formula  space group  system  method  remark  result
diamond cubic Si  Fd-3m  Te on Si's site, net spin 0 μB at charge +2 and 1 μB at charge +1  HISS  such values missed their lab check  vertical emission energy if radiative (electron capture at charge +2) 0.38 eV; vertical photoionization energy (electron release from charge +1) 0.44 eV; vertical emission energy if radiative (hole capture at charge +1) 0.98 eV; vertical photoionization energy (hole release from charge +2) 1.04 eV
anatase polymorph of TiO2 with 1 O-site vacancy and substitution of 1 Ti by Zn per 12 formula units  -  relaxed to zero stress, lowest-energy configuration sampled  r2SCAN+rVV10  this method missed its lab check; these methods wrongly put other TiO2 phases below rutile  energy relative to the rutile phase 9.3 meV per formula unit
amorphous phase of In-Ga-Zn-O with 1:3:2 cation stoichiometry  -  O atom (bonded to 1 In, 1 Ga and 1 Zn; 3.38 Å from the defect) at an O vacancy (charge +2; the missing O was bonded to 2 In, 1 Ga and 1 Zn; nearest metals Ga at 2.1 Å, In at 2.3 Å, Zn at 2.5 Å, In at 2.7 Å and Ga at 3.6 Å)  LAK on r2SCAN geometries  such values missed their lab check; a learned potential made the glass; includes a lasting rearrangement of the glass  quadrupole coupling C_Q of ¹⁷O 5.19 MHz
the reaction SiH3SiH2SiH2* → SiH3SiH2* + SiH2* on Co/Si-terminated CoSi(100)  -  -  harmonic transition-state theory on optB88-vdW//rev-vdW-DF2  the same calculation in rev-vdW-DF2 missed its lab check on barriers; an adsorbate has partly split; only an estimate, as no saddle converged  log10 of the forward rate constant in s⁻¹ (200 °C) 7.1; log10 of the forward rate constant in s⁻¹ (300 °C) 8.1; log10 of the forward rate constant in s⁻¹ (400 °C) 8.9
elementary step cyclo[C(C(CH2)2)CH(O)CHC(CH2)CHCH]* + O* -> cyclo[C(C(CH2)2)CH(O)CHC(CH)CHCH]* + OH* on the Ru(0001) surface  -  -  harmonic transition-state theory on RPBE//rev-vdW-DF2  -  log10 of the forward rate constant in s⁻¹ (200 °C, per site at unit coverages) -6.2; log10 of the forward rate constant in s⁻¹ (300 °C, per site at unit coverages) -2.8; log10 of the forward rate constant in s⁻¹ (400 °C, per site at unit coverages) -0.3; log10 of the backward rate constant in s⁻¹ (300 °C, per site at unit coverages) 6.8
monoclinic HfO2  P2_1/c  F_O–C_O pair, charge 0, spin 1/2, on the O site with 4 Hf at a mean 2.20 Å and the O site with 3 Hf at a mean 2.08 Å, about C1 symmetry, nucleus: F with 3 Hf at 2.10 to 2.34 Å, part of the defect, 2.63 Å from the atom with the most spin  HSE06  this charge is never the stable one; in a test radical the isotropic part was over 25% off the all-electron value  isotropic ¹⁹F hyperfine coupling a -7.46 MHz; axial ¹⁹F hyperfine coupling b (A∥ = a + 2b) 5.14 MHz
α-cristobalite SiO2(101) with 4.9 single silanols per nm²  -  surface O atom (bonded to Si, and to Hf of the adsorbate; 0.4 Å below the adsorbate-free surface's top heavy atom) beside the adsorbed product of the step O-H* + Hf(OiPr)4 → O-Hf(OiPr)3* + iPrOH, coverage 0.61 per nm²  r2SCAN ΔSCF on r2SCAN+rVV10 geometries  its lab check passed, but had no case like this; the product may have lower forms  core-level O 1s binding energy (from the vacuum level of the adsorbate-free surface, calibrated to one measured line) 536.79 eV; core-level O 1s binding-energy shift (relative to the substrate's own line) -1.18 eV; initial-state part of the O 1s shift (relative to the substrate's own line) -0.56 eV; final-state (screening) part of the O 1s shift (relative to the substrate's own line) -0.62 eV
SiN(CH3)2 adsorbed on the Mo(321) surface  -  -  rev-vdW-DF2  -  net Bader charge on the adsorbate -0.44 e; work function change on adsorption (one adsorbate per 1.11 nm²) -0.62 eV; highest harmonic wavenumber of the adsorbate 2999 cm-1
amorphous phase of In-Ga-Zn-O with 4:1:1 cation stoichiometry  -  O atom (neighbours Ga at 1.97 Å (which has 5 O), Zn at 2.12 Å (5 O), In at 2.19 Å (5 O), In at 2.23 Å (6 O)), non-defective cell, melt-quench realization 4, spectrum broadened by 1 eV, photon energies calibrated using the experimental ZnO peak  r2SCAN with a full core hole  such values missed their lab check; a learned potential made the glass  onset of the O K-edge absorption (where the cross-section reaches 0.25 Mb) 531.61 eV; centroid of the O K-edge absorption (over 528 to 548 eV) 538.43 eV; peak energy of the O K-edge absorption (1st of 5 peaks) 532.9 eV; peak energy of the O K-edge absorption (2nd of 5 peaks) 534.5 eV; peak energy of the O K-edge absorption (3rd of 5 peaks) 536.0 eV; peak energy of the O K-edge absorption (4th of 5 peaks) 538.8 eV
O_i in low-density a-InGaZnO4 (ρ = 5.24 g/cm³)  -  site with a peroxide local minimum at q = 0, O–cation distances 2.18 Å (In) and 2.21 Å (In) at one end, 1.96 Å (Ga) and 2.22 Å (In) at the other  HSE06 (relaxed in HSE06)  a learned potential made the glass; not checked against measurements, and a related check on crystals missed; one site in one model  transition level above valence band (0/-2) 1.25 eV
gaseous ReO2H  -  name: hydridodioxorhenium  ωB97M-V without VV10//ωB97X-D3(BJ)  a ground state's spin is unsure  dipole moment 1.49 D
isolated Ni atom adsorbed on the basal plane of single-layer 1T-HfS2  -  -  r2SCAN+rVV10  this method missed its lab check on barriers  hopping diffusion barrier in the easiest direction 1.006 eV
clean Si(001)-2×1  -  reaction Si2H6(g) → Si2H5* + H* (dissociative adsorption) at neighbouring atoms of two dimers in one row (bare Ge and bare Ge), 2.36 nm² cell  r2SCAN+rVV10  not checked against measurements; a state with two lone dangling bonds may have a lower, spin-polarized form  reaction energy (from the separated reactants to the product) -1.79 eV
sapphire (Al2O3)  -  point defect Co_Al, q = -1, S = 3/2, without phonon–carrier scattering, n_def = 1×10²⁰ cm⁻³  r2SCAN + T-matrix and Boltzmann transport  this method missed its lab check on dopants that give free carriers; the defect's scattering is probably a little low; leaves out scattering by the defect's spin or reorientation  mean phonon-defect scattering rate from the force-constant change alone (2 THz) 0.12 ns⁻¹; mean phonon-defect scattering rate from the force-constant change alone (3 THz) 0.62 ns⁻¹; mean phonon-defect scattering rate from the force-constant change alone (4 THz) 2.1 ns⁻¹; mean phonon-defect scattering rate from the force-constant change alone (6 THz) 17 ns⁻¹; mean phonon-defect scattering rate from the force-constant change alone (8 THz) 50 ns⁻¹; mean phonon-defect scattering rate from the force-constant change alone (12 THz) 95 ns⁻¹
gaseous Rh(CO)(CNMe)⁺  -  singlet, cation of: carbonyl(methyl isocyanide)rhodium  ωB97X-D3(BJ)  a ground state's spin is unsure  shortest Rh-C distance (center to ligand) 1.833 Å; longest Rh-C distance (center to ligand) 1.890 Å; C-Rh-C angle 86 degrees
surface decomposition of SiI3OH* to SiI2OH* + I* on the Si termination of tetragonal-phase WSi2(112)  -  -  RPBE//rev-vdW-DF2  -  energy of the transition state relative to the gas-phase reactant 0.30 eV
Zr2InC MAX phase  P6_3/mmc  after r2SCAN structural relaxation  r2SCAN + Boltzmann transport with a constant mean free path  this method missed its lab check; the mean Hall coefficient's sign depends on the scattering that is assumed; the bands' parts of the mean Hall coefficient nearly cancel, so unequal scattering could change even its sign; so anisotropic that a polycrystal's value can lie far from the mean  ordinary weak-field Hall coefficient at 295 K (negative if electron-like) (field along a) -0.218 ×10⁻¹⁰ m³/C; ordinary weak-field Hall coefficient at 295 K (negative if electron-like) (field along c) 4.27 ×10⁻¹⁰ m³/C; ordinary weak-field Hall coefficient at 295 K (negative if electron-like) (averaged over directions) 1.28 ×10⁻¹⁰ m³/C
clean Cu(111) surface  -  reaction Hf(NMe2)4 → C8H23HfN4* + H* (by C-H scission; Hf(NMe2)4 = tetrakis(dimethylamido)hafnium) at a full inhibitor layer of 2,2,6,6-tetramethyl-3,5-heptanedione (enol) (bound by Hthd → C11H19O2* + ½ H2; 1.3 per nm²), A = 1.48 nm², P = 10 Pa  transition-state theory on optB88-vdW//r2SCAN+rVV10  not checked against measurements; the inhibitors move aside, over an unknown barrier; with estimated vibrations  log10 of the rate constant of the reaction from the adsorbed state in s⁻¹ (250 °C) -0.7
c-BN  -  point defect Na_B  r2SCAN with HSE06 band edges + a polaron self-interaction correction  the host's gap may be too narrow  transition level above valence band (-1/-2) 2.85 eV; transition level below conduction band (-1/-2) 2.94 eV
pyrrole adsorbed on Ir(111), with a quarter layer of O in fcc hollows (2×2)  -  adsorbed as the whole molecule, 0.98 per square nanometre  r2SCAN+rVV10  not checked against measurements; a bond of the surface opens  adsorption energy (negative if bound) -2.23 eV
Ta(CH3O)4N on N-terminated ε-TaN(10-11)  -  -  rev-vdW-DF2  -  C-H bond length within the adsorbate 1.15 Å; Ta-N bond length within the adsorbate 1.92 Å
pair of bare W(110) and, as its reference, amorphous SiO2 with 4.1 OH/nm²  -  initial uptake of tetrakis(dimethylamido)zirconium after the inhibitor acetylacetone (enol) (100 Pa; a full layer wherever it stays), precursor partial pressure 10 Pa  transition-state theory on r2SCAN+rVV10 (no better than guessing on published processes)  this method missed its lab check on sticking probabilities; first steps on ideal surfaces, not a film's selectivity; one patch of a glass that a learned potential made; the slab has a lower form; this approach missed its lab check on selectivity; uptake on SiO2 may be too high; uptake on W(110) may be too high  log10 of the uptake rate on W(110) over that on SiO2 (150 °C) -24.8; log10 of the uptake rate on W(110) over that on SiO2 (250 °C) -22.2; log10 of the uptake rate on W(110) over that on SiO2 (350 °C) -20.4
ordered Ge0.25Si0.75  P-4m2  point defect C_i, ordered phase of the alloy  r2SCAN with HSE06 band edges  a lower state may be missing; a charge may not be stable; this method missed its lab check  lowest stable charge -1 e
β-Si3N4(0001) with 6.0 NH2/nm² and 6.0 NH/nm²  -  band of the antisymmetric N-H stretch of NH2 bonded to Mo (one mode per cell) at the reacting site after the step N-MoCl4* + NH3 → N-MoCl3(NH2)* + HCl (earlier: MoCl5 binds at N-H and loses Cl as HCl; one surface proton had also moved), cell area 1.5 nm²  rev-vdW-DF2  such values missed their lab check in r2SCAN+rVV10; the product may have lower forms  harmonic wavenumber 3468 cm-1